When BaSrCdB$_2$O$_6$ (Cm) is calculated with SCAN (remark: doubtful: it includes the strain energy of another functional's geometry), the energy of mixing from Ba2CdB2O6 and Sr2CdB2O6 in the C2/m structure is 8.411 meV/atom.